With r2SCAN+rVV10, we obtain for RbLuNiS3 (space group P2_1/m, monoclinic) a conduction-band effective mass along b of 0.50 m₀, an effective electron mass at 7° to the [101] direction of 3.5 m₀ and an effective electron mass at 9° to the [10−1] direction of 28 m₀.
Calculations on Na2PrHoSe4 (space group P2/m) with r2SCAN+rVV10 yield a conduction-band effective mass along b of 0.43 m₀, a m_e* at 8° from the (100) plane normal of 0.49 m₀ and an electron effective mass in a direction tilted 8 degrees from the c axis of 0.73 m₀.
Calculations on CsLiCl2 (space group P4/nmm, tetragonal) with r2SCAN+rVV10 yield an electron eff. mass (ab plane) of 0.42 m₀ and an electron effective mass along c of 0.48 m₀.
With r2SCAN+rVV10, we obtain for CsRb2Ge2Br7 (space group C2/m, monoclinic) an electron effective mass along a of 0.17 m₀, a conduction-band effective mass along b of 0.19 m₀ and an out-of-plane (⊥ ab) electron effective mass m* of 9.2 m₀.
Calculations on lithium iron(III) diphosphate (space group C2, monoclinic) with r2SCAN+U yield a conduction-band effective mass along b of 34 m₀ and an electron effective mass along a of 39 m₀.
With r2SCAN+rVV10, we obtain for Tl3RhF7 (space group P1, triclinic) an effective electron mass at 6° to the [101] direction of 2.8 m₀, a conduction-band effective mass 7° off the ac-plane normal of 19 m₀ and an effective electron mass at 15° to the [10−1] direction of 42 m₀.
Calculations on KNa2AlH6 (space group R3) with r2SCAN yield an electron eff. mass (ab plane) of 0.56 m₀ and an electron effective mass along c of 0.43 m₀.
Calculations on C3H10NBr (space group P21/m) with r2SCAN+rVV10 yield a conduction-band effective mass along b of 0.71 m₀, an effective electron mass at 5° to the [101] direction of 0.93 m₀ and an effective electron mass at 9° to the [10−1] direction of 5.0 m₀.
Calculations on CsCr5Se8 (space group C2/m) with r2SCAN yield an effective electron mass at 20° to the [101] direction of 0.74 m₀, a conduction-band effective mass along b of 1.4 m₀ and an effective electron mass at 19° to the [10−1] direction of 6.5 m₀.
Calculations on TlCuScCl6 (space group C2, monoclinic) with r2SCAN+rVV10 yield a m_e* at 4° from the (100) plane normal of 20 m₀ and a conduction-band effective mass along b of 21 m₀.
With r2SCAN+U, we obtain for LiZnCrF6 (space group P-31c, trigonal) an electron eff. mass (ab plane) of 9.0 m₀ and an electron effective mass along c of 2.8 m₀.
With r2SCAN, we obtain for MgSn(SO4)2 (space group C2/m, monoclinic) a conduction-band effective mass along b of 1.1 m₀, an electron effective mass in a direction tilted 11 degrees from the c axis of 1.5 m₀ and a m_e* at 11° from the (100) plane normal of 2.4 m₀.
With r2SCAN, we obtain for wurtzite-derived cadmium germanium nitride an electron effective mass along c of 0.16 m₀, a conduction-band effective mass along b of 0.16 m₀ and an electron effective mass along a of 0.17 m₀.
With r2SCAN, we obtain for Li4GeSe4 (space group Cmcm) an electron effective mass along c of 0.39 m₀, an electron effective mass along a of 0.55 m₀ and a conduction-band effective mass along b of 3.8 m₀.
With r2SCAN+rVV10, we obtain for ZrHSI (space group R3m, rhombohedral) an electron eff. mass (ab plane) of 2.1 m₀ and an electron effective mass along c of 0.54 m₀.
Calculations on MnSn4Se5 (space group I4, tetragonal) with r2SCAN+rVV10 yield an electron eff. mass (ab plane) of 0.30 m₀ and an electron effective mass along c of 0.17 m₀.